Simulation summary

| crystal | space group | functional | net moment [μB per atom] |
|---|---|---|---|
| Sr$_{7}$Ag$_{7}$CuCdAs$_{8}$O$_{32}$ | #8 | HSE06 | 0.00 |
| Ta$_{2}$Sr$_{4}$O$_{9}$ | #165 | HSE06 | 0.00 |
| Zn4TeS3 | P3m1 | r2SCAN | 0.00 |
| Pb$_{4}$Pt$_{3}$Pd | #194 | r2SCAN | 0.00 |